First-principles data

Calculations on the Sc-Cu-In compound ScCu4In (space group F-43m) (uniaxial [001] strain of +2.4%) with PET-OMat-S (machine-learned potential) (remark: without LO-TO splitting) yield a highest phonon wavenumber at q = 0 (without LO–TO splitting) of 291 cm⁻¹.
Calculations on CaCuCN (space group P4/nmm) with r2SCAN yield a N(E) within ~0.2 eV of EF of 0.350 states/eV per atom.
Calculations on Cr3Si-type Nb3Sb with r2SCAN yield an electron-phonon coupling constant λ of 0.341 and an electron mean free path (EMFP) at 300 K of 5.275 nm. When it is measured, the electron–phonon coupling constant is 0.3 (A-15, average over Fermi surface, heat capacity).
With rVV10, we obtain for Pb5SnS5Te (space group P3m1) (-2% biaxial strain in the (11-20) plane) a N(E) within ~0.4 eV of EF of 0.074 states/eV per atom.
Calculations on Ti7MnGe4 (space group C2/m) with PBEsol yield a theoretical energy band gap of 0.00 eV.
With r2SCAN, we obtain for PbHgSeTe (space group P3m1) (on the lattice of CdHgSeTe) (remark: doubtful: the gap is so narrow that the bands may be crossed or inverted) a theoretical direct band gap of 0.553 eV.
With r2SCAN, we obtain for ordered LaAs0.5Sb0.5 (space group P4/mmm) an enthalpy of formation of -1.64 eV per atom.
With HSE06, we obtain for the tantalum copper germanide TaCuGe (space group P6_3/mmc) (same cell size and shape as ZrCuGe) a minimum optical phonon frequency ω_min at the Γ point (imaginary modes negative) of 79.62 cm⁻¹.
Calculations on Si2CGe (space group P3m1) (+0.8% biaxial strain in the (0001) plane) with HSEsol+SOC yield a theoretical energy band gap of 0.00 eV.
With r2SCAN, we obtain for the Ca-Au compound Ca2Au (space group Cmce) (uniaxial [100] strain of -1%) a N(E) within ~0.2 eV of EF of 0.746 states/eV per atom.
With AM05, we obtain for the lanthanum palladium antimonide LaPdSb (space group F-43m) a direction-averaged hole mass mh (harmonic mean) of 0.182 m0, a GH of 37.22 GPa, a Young's modulus (Voigt–Reuss–Hill average) of 97.59 GPa, an elastic stiffness constant C11 of 151.2 GPa and an elastic stiffness constant C12 of 53.42 GPa.
With PET-OMAD-S (machine-learned potential), we obtain for the scandium aluminum nitride Sc6AlN7 (space group I4/mmm) a GH of 164.4 GPa, a Young's modulus (Voigt–Reuss–Hill average) of 385.0 GPa, an elastic stiffness constant C11 of 416.9 GPa, an elastic stiffness constant C12 of 67.56 GPa, an elastic stiffness constant C13 of 95.73 GPa and an elastic stiffness constant C33 of 402.4 GPa.